Computed values

Compound, Space group, Theory, Lowest optical phonon frequency at Γ (imaginary shown as negative) [cm⁻¹]
Pb4S2SeTe, Cm, PET-OMAD-S (machine-learned potential), 28.59